crystal, system, method, remark, "d(N–Sc) from the added N to the nearest Sc, relaxed [angstrom]", distance from the added N to the nearest N (after relaxation) [Å], "d(N–Al) from the added N to the nearest Al, relaxed [angstrom]"
a shorted capacitor of wurtzite Al0.67Sc0.33N (0001) between Ti-ended TiN(111) electrodes, "8 cation planes thick, ordered alloy with zigzag chains of the rarer cation, rock-salt TiN strained to fit the film, abrupt single-domain model, polarized from bottom to top, with one added N atom in the layer of cation plane 5 from the bottom, one per 55 Å², neutral cell", r2SCAN+rVV10, not checked against measurements; the electrode is strained by up to 5.6%, 2.12, 1.48, 1.84